DFT results

Cd2Nb2O7 (space group C2/m) was studied in SevenNet-0 (machine-learned potential), where its enthalpy of formation equals -2.08 eV/atom.
Within r2SCAN, Ru4TaTi3 (space group P4/mmm, No. 123) is found to have an a-axis lattice constant of 3.089 angstrom, a lattice parameter c of 12.36 angstrom, a volumetric mass density of 10.27 g cm⁻³, an average nearest-neighbour interatomic distance of 2.665 angstrom and a minimum interatomic distance of 2.646 angstrom.